Within PBEsol, Rb3KCu2Sb2 [Pm] (remark: doubtful) is found to have a directional harmonic mean hole mass ⟨1/mh*⟩⁻¹ of 1.859 m0.
SnO [Cmce] (under an applied pressure of 6 GPa) was studied in GLLB-SC, where its directional harmonic mean hole mass ⟨1/mh*⟩⁻¹ equals 0.872 m0.
Ag2SnCl6 [R-3] (-3% (0001) biaxial strain, out-of-plane dimension fixed) was studied in rev-vdW-DF2 (remark: doubtful), where its directional harmonic mean hole mass ⟨1/mh*⟩⁻¹ equals 1.649 m0.
anti-La2O3-type Mg3N2 was studied in r²SCAN, where its directional harmonic mean hole mass ⟨1/mh*⟩⁻¹ equals 0.478 m0.
Within r²SCAN+D3(BJ), C16H10HgN4O2 [P-1] is found to have a directional harmonic mean hole mass ⟨1/mh*⟩⁻¹ of 1.728 m0.
Within HSE06, r-BN ([1-100], [11-20] shear strain component = +1.5%) (remark: doubtful) is found to have a directional harmonic mean hole mass ⟨1/mh*⟩⁻¹ of 0.882 m0.
Within r²SCAN, Mg2LaTaO6 [R3] is found to have a directional harmonic mean hole mass ⟨1/mh*⟩⁻¹ of 1.671 m0, a GH of 67.94 GPa, a VRH Young's modulus of 174.0 GPa, a c11 of 257.2 GPa and a c12 of 107.2 GPa.
Within TASK, C10H4F3NO2S [P21/c] (under an applied pressure of 4 GPa) (remark: doubtful) is found to have a directional harmonic mean hole mass ⟨1/mh*⟩⁻¹ of 4.361 m0.
NaLiV2Se3S [C2/m] (+1.5% (001) biaxial strain) was studied in r²SCAN+D3(BJ), where its directional harmonic mean hole mass ⟨1/mh*⟩⁻¹ equals 1.216 m0, its energy difference ΔE with respect to the unstrained lattice equals 3.772 meV/atom and its ⟨σ∥⟩ (tension positive) equals 2.318 GPa.
Within WC, BaAl2TiO6 [R32] is found to have a directional harmonic mean hole mass ⟨1/mh*⟩⁻¹ of 1.008 m0.
Within rMS-RPBEl, SiSSe [P21/c] (under uniaxial strain of -2% in the [001] direction) is found to have a directional harmonic mean hole mass ⟨1/mh*⟩⁻¹ of 1.531 m0.
Within PBEsol, ordered CdS0.6Te0.4 [Imm2] (+1.5% (010) biaxial strain) (remark: doubtful: the gap is so narrow that the bands may be inverted) is found to have a directional harmonic mean hole mass ⟨1/mh*⟩⁻¹ of 0.412 m0.
MgHgGe2P4 [I-4] (uniaxial ε_[001] = +2.4%, ε⊥ = 0) was studied in r²SCAN, where its directional harmonic mean hole mass ⟨1/mh*⟩⁻¹ equals 0.315 m0, its median photon energy of the optical transitions equals 3.836 eV, its energy difference ΔE with respect to the unstrained lattice equals 3.674 meV/atom and its σ (uniaxial, tension positive) equals 2.315 GPa.
Within r²SCAN, Al2TaNbO8 [Cm] (-1% biaxial strain in the (100) plane) is found to have a directional harmonic mean hole mass ⟨1/mh*⟩⁻¹ of 2.863 m0, an energy difference ΔE with respect to the unstrained lattice of 2.866 meV/atom and a ⟨σ∥⟩ (tension positive) of -3.684 GPa.
Within PBEsol, Cd5ZnS4TeSe [Pm] is found to have a directional harmonic mean hole mass ⟨1/mh*⟩⁻¹ of 0.233 m0.
Within PBEsol, Y3ScO6 [R3] (under uniaxial strain of +1.6% in the [0001] direction) (remark: doubtful) is found to have a directional harmonic mean hole mass ⟨1/mh*⟩⁻¹ of 2.519 m0.
Within LDA, gamma-MgH2 [Pbcn] is found to have a directional harmonic mean hole mass ⟨1/mh*⟩⁻¹ of 1.065 m0.
Within SCAN, LaBiCu2O4 [P-3m1] (at the lattice parameters of LaYCu2O4) is found to have a directional harmonic mean hole mass ⟨1/mh*⟩⁻¹ of 2.051 m0.
Within optB86b-vdW, LiPbCoH6 [P3m1] (remark: doubtful) is found to have a directional harmonic mean hole mass ⟨1/mh*⟩⁻¹ of 2.274 m0.
ScNbO4 [Cmmm] (under uniaxial strain of +0.8% in the [100] direction) was studied in LDA, where its directional harmonic mean hole mass ⟨1/mh*⟩⁻¹ equals 1.970 m0, its energy difference ΔE with respect to the unstrained lattice equals 1.023 meV/atom and its σ (uniaxial, tension positive) equals 3.560 GPa.
rock-salt RbF [Fm-3m] (-1% uniaxial strain along [001]) was studied in WC (remark: doubtful), where its directional harmonic mean hole mass ⟨1/mh*⟩⁻¹ equals 2.587 m0.
Within SCAN+rVV10, NaSrSb [P63/mmc] (remark: doubtful: the gap is so narrow that the bands may be inverted) is found to have a directional harmonic mean hole mass ⟨1/mh*⟩⁻¹ of 0.122 m0.
Within r²SCAN+D3(BJ), C6H10Cl4N4Sn [P-1] is found to have a directional harmonic mean hole mass ⟨1/mh*⟩⁻¹ of 1.496 m0.
Within optB88-vdW, Mg2Zn2SSe3 [R3m] is found to have a directional harmonic mean hole mass ⟨1/mh*⟩⁻¹ of 0.418 m0.